compound & symmetry & case & theory & remark & result \\
\hline
gas-phase ligand-exchange reaction MoF$_5$ + Si$_2$H$_6$ → MoHF$_4$ + SiH$_3$SiH$_2$F & - & - & ωB97X-D3(BJ) (ωB97X-V for some structures) & - & entropy of activation at 298 K with respect to the free reactants (doublet channel, 1 bar standard state) -167.1 J/(mol K); ΔE$_{ZPE}$ (doublet TS minus separated reactants) 6.1 kJ mol⁻¹ \\
the intrinsic stacking fault on (1 1 1) with displacement vector 1/6[1 1 -2] in fcc Cu & - & - & r²SCAN & - & ΔV/A 0.01 angstrom; shortest Cu-Cu contact 2.53 angstrom \\
electron-induced heterolytic cleavage IrO$_2$Br$_2$ → IrOBr$_2$⁺ + O⁻ in the gas phase & - & - & PBE0-D3(BJ)//ωB97X-D3(BJ) & not checked against measurements & thermochemical threshold at 0 K 11.12 eV \\
Si & Fd-3m, no. 227 & intrinsic stacking fault (ISF) on (111), 10×10²⁰ e⁻/cm³ in the conduction band & r²SCAN & - & excess volume per unit fault area, ΔV/A 0.007 angstrom \\
amorphous WO$_3$ with 4.1 OH/nm² (model of the native oxide on W) & - & reaction Ru(tmm)(CO)3 → Ru(tmm)(CO)2* + CO (Ru(tmm)(CO)3 = tricarbonyl(trimethylenemethane)ruthenium) at a full inhibitor layer of (dimethylamino)trimethylsilane (bound by SiMe3(NMe2) + H* → SiC3H9* + C2H7N; 2.7 per nm²), less one molecule per cell,, surface cell area 1.46 nm² & HSE06-D3(BJ)//r2SCAN+rVV10 & not checked against measurements; an unconfirmed saddle; one patch of a glass that a learned potential made & E$_{TS}$ relative to the separated reactants 0.95 eV; activation barrier from the adsorbed state 1.77 eV; change in transition-state energy due to the inhibitor (inhibited − uninhibited, most favorable site on each) -0.10 eV \\
LaCl3(10-10) & - & reaction La* + 3 Cl* + 2 CO(g) → La vacancy + LaCl3(CO)2(g) at a top La atom (originally bonded to 8 Cl), 1.96 nm² cell & r2SCAN+rVV10 & not checked against measurements & overall reaction energy, normalised to the number of atoms removed 3.99 eV \\
amorphous mixed oxide of indium, gallium and zinc in the atomic proportions 5:1:3 & - & In atom (bonded to 6 O; 2.69 Å from the defect) (the lower in coupling of 2 such) at interstitial H (charge +1; as a hydroxyl; nearest metals Zn at 2.2 Å, Ga at 2.5 Å, In at 2.7 Å, In at 2.7 Å and In at 2.7 Å) & LAK on r2SCAN geometries & such values missed their lab check, which had only other elements; a learned potential made the glass; the structure isn't a minimum in HSE06; the sign means little, as η is near 1 & ¹¹⁵In NMR quadrupolar coupling parameter C_Q 94 MHz \\
solution-phase Si-Si bond oxidation of Si(OH)$_3$-SiH$_3$ (Si cluster model, oxidizer: HOCl, solvent: water) & - & oxidation by a one-step mechanism, 1 mol dm⁻³ etchant, 3 explicit water molecules added & r2SCAN-D4/SMD//B3LYP-D4 & this method missed its lab check & reactant-complex free energy at 25 °C, referenced to the free reactants 17.1 kJ mol⁻¹; Gibbs energy of the transition state relative to the separated reactants (2 Si-O bonds form, Si-Si breaks, O-Cl breaks and 3 H transfers, 25 °C) 58.9 kJ/mol; Gibbs free energy change from the separated reactants to the product complex at 25 °C -470.7 kJ mol⁻¹ \\
thermal ALD of CuAl2 on Al-terminated θ-CuAl2(001) from Cu(hfac)(vtms), then AlCl3, then H2 & - & doses: 10 Pa for 2 s then 100 Pa for 10 s then 100 Pa for 10 s, with 5 s purges, hfac: hexafluoroacetylacetonate, vtms: vinyltrimethylsilane, SiC5H12 & a mean-field microkinetic model on optB88-vdW//rev-vdW-DF2 (worse than guessing on published processes) & this model missed its lab check; the model has no sink for the precursor's carbon, so any that stays limits growth; saturation is unsure, as dense layers rebuild the surface; no growth of CuAl2, with solid Al2O3 favoured; that may be false, as this functional puts deposition too far uphill; not yet steady & net Al deposition per ALD cycle at 200 °C 0.00 atoms/nm²; net Cu deposition per ALD cycle at 200 °C 0.00 atoms/nm²; net Al deposition per ALD cycle at 300 °C -0.098 atoms/nm²; net Cu deposition per ALD cycle at 300 °C 0.00 atoms/nm² \\
a-Si$_3$N$_4$ with 4.3 NH$_2$/nm² and 4.3 NH/nm² & - & tricarbonyl(trimethylenemethane)ruthenium adsorbed on a full inhibitor layer of benzotriazole (bound by benzotriazole + NH2* → C6H4N3* + NH3; 3.4 per nm²), surface cell area 1.16 nm² & optB88-vdW//r2SCAN+rVV10 & not checked against measurements; one patch of a glass that a learned potential made; the slab has a lower form & molecular adsorption energy, E(surface + molecule) − E(surface) − E(molecule) -0.78 eV \\
Ga,Sc-codoped polar orthorhombic (Pca2_1) ZrO$_2$ with Ga on 3.12% and Sc on 3.12% of the cation sites and compensating vacancies on 1.56% of the O sites & - & fully relaxed, single Zr$_{30}$GaScO$_{63}$ SQS & GGA-PBEsol & not checked against measurements & tr(ε$_∞$)/3 5.46 \\
isolated neutral V–Te diatomic system & - & lowest-lying state found, unrestricted orbitals & scalar-relativistic LDA & unlike r2SCAN's & net number of unpaired spins at a separation of 1.1 Å 1; net number of unpaired spins at a separation of 1.3 Å 3; net number of unpaired spins at a separation of 1.4 Å 3 \\
Ga-O bond cleavage by HCl in aqueous solution in Ga(OH)$_2$(H$_2$O)-OIn(OH)$_2$(H$_2$O) (a cluster model for In, Ga, Zn or Sn oxides such as IGZO or ITO) & - & 3 additional explicit water molecules, 1 M preassociated etchant, incoming ligand binds to the metal first & ωB97M-V/C-PCM//B3LYP-D4 & this method missed its lab check; includes the metal's uptake of water; the metal may hold too few waters; forms with a further bridge, which can be much lower, were left out & reactant-complex free energy at 25 °C, referenced to the free reactants -115.8 kJ mol⁻¹; G(intermediate) − G(separated reactants) at 25 °C (bond intact, new non-aqua ligand on the metal) -99.1 kJ mol⁻¹; Gibbs free energy change from the separated reactants to the product complex at 25 °C -78.5 kJ mol⁻¹ \\
Ruddlesden-Popper-type Sr$_5$Ti$_4$O$_{13}$ & - & (001) film at 0% biaxial strain, space group Ccce, the ideal Ruddlesden-Popper cell's axes a ≤ b, single domain at 0 K and fixed strain & r2SCAN+rVV10 with PBEsol's Born charges and ε∞ & this method missed its lab check; functionals disagree on whether it's polar & minimum eigenvalue of the total (electronic + ionic) dielectric tensor 48.4; middle principal value of the diagonalised static permittivity tensor 530; static dielectric constant ε$_s$ (largest principal component) 610 \\
Al$_2$O$_3$(0001) (α phase, clean surface) & - & ordered monolayer of the phosphonic acid C10H6F17O3P (R-PO(OH)2 → RPO3H* + H*, R = 1H,1H,2H,2H-perfluorodecyl, H* on a surface anion), grafting density 2.04 molecules/nm², 2 per simulation cell & rev-vdW-DF2 & protons moved, so the layer isn't quite the equation's product; includes a rearrangement of the surface & number of gauche defects in the chains 0 per cell; mean number of surface anchoring bonds 3 per molecule; mean d(O_mol–Al_surf) 1.84 angstrom \\
β-Ga$_2$O$_3$ & C2/m, no. 12 & $\mathrm{P_{O}}$, O site (CN = 3, 2 tetrahedral Ga neighbors), Q = -1, P off-site after relaxation, w/o free-carrier scattering, defect conc. 1E20/cm3 & HSE06 (partly with r2SCAN force constants) + T-matrix and Boltzmann transport & the same calculation in r2SCAN missed its lab check on dopants that give free carriers; the defect's scattering is probably a little low; the longest shear waves are probably too slow & average rate of phonon scattering by defects at 1 THz from bond-stiffness changes alone 1.8 ns⁻¹ \\
aqueous-phase scission of the germanium–oxygen bond in Ge(OH)$_2$F-OGe(OH)$_3$ (a molecular model for GeO$_2$) by HCl & - & 3 more waters included explicitly, 1 mol dm⁻³ etchant with its components already associated, proceeds associatively & LC-ωPBE-D3(BJ)/SMD//B3LYP-D4 & this method missed its lab check & ΔG‡(25 °C, largest rise from reactants or any earlier minimum) 32.9 kJ mol⁻¹; lg(k/s⁻¹) per bond from Eyring theory at 25 °C and c(preassociated etchant) = 1 mol/L 7.0 \\
Si$_{32}$P$_4$O$_{74}$ supercell representing PSG with Si/P = 8 & - & reaction P=O + NH3 → P(NH2)-OH of one molecule with one P=O bond, min. found across such bonds & rev-vdW-DF2 on r2SCAN+rVV10 geometries & the same calculation in r2SCAN+rVV10 missed its lab check on reaction energies; the glass is a bond-switching model & reaction energy ΔE referenced to the isolated molecule and the bare glass, negative if favorable 0.00 eV \\
low-density a-InGaZnO$_4$ (ρ = 5.53 g/cm³) & - & O atom (bonded to 3 In and 1 Zn; 3.71 Å from the defect) at an O vacancy (charge +2; the missing O was bonded to 2 Ga and 3 Zn; nearest metals Zn at 2.1 Å, Ga at 2.2 Å, Zn at 2.4 Å, Zn at 2.4 Å and Ga at 2.8 Å) & HSE06 on r2SCAN geometries & such values missed their lab check; a learned potential made the glass; includes a lasting rearrangement of the glass; the sign means little, as η is near 1 & ¹⁷O quadrupole coupling constant (C_Q) 3.48 MHz \\
bare TiN(100) & - & O atom (bonded to 2 O) of intact adsorbed O3, coverage 0.86 per nm² & r2SCAN on r2SCAN+rVV10 geometries & at best metastable, as a reacted form is lower & atoms-in-molecules (AIM) charge on O in the ground state -0.04 e; O Bader charge (core-hole state, incl. hole charge) -0.05 e; Bader electron gain ΔN of the adsorbate in response to core ionization (overestimates the transferred charge) 0.90 \\
elementary step *CH$_3$CHCH → *CH$_2$CHCH + *H on the Si/Ti-terminated (131) facet of TiSi$_2$ (C54 structure, a < b < c) & - & - & optB88-vdW//rev-vdW-DF2 & not checked against measurements & surface reaction energy ΔE, each adsorbate in its own cell 0.08 eV \\
elementary step RuF5* + B* → RuF4* + BF* on Ru(0001) & - & - & harmonic transition-state theory on rev-vdW-DF2 & this method missed its lab check on barriers; further bonds break past the saddle & log10 k$_{fwd}$ (s⁻¹ per site, unit coverages) at 200 °C 5.7; log10 k$_{fwd}$ (s⁻¹ per site, unit coverages) at 300 °C 6.9; log10 k$_{fwd}$ (s⁻¹ per site, unit coverages) at 400 °C 7.8; log10(k$_{rev}$/s⁻¹) at 300 °C, per site at unit coverages -8.8 \\
a 5-atom Ag cluster on monolayer WSe2 & - & lowest heaped or upright form & r2SCAN+rVV10 & the program warned about an electronic state & shortest Ag-Ag bond length in the cluster 2.66 angstrom; d$_{min}$ to surface Se 2.72 angstrom; total Bader charge of the cluster 0.26 e; net Hirshfeld spin moment of the cluster 0.5 μ_B; cluster–support adhesion energy, E$_{adh}$ (gas-phase cluster fixed in the adsorbed geometry as reference, positive for binding) 1.92 eV \\
tetragonal MoSi$_2$ & - & r2SCAN-relaxed structure & HSE06 + Boltzmann transport with a constant mean free path & the same calculation in r2SCAN missed its lab check & apparent carrier conc. n$_{Hall}$ at 295 K (from magnitude of avg. R$_H$) 0.778 ×10²² cm⁻³; ratio of Hall mobility to mean free path (in nm) at 295 K 1.10 cm²/(V s) \\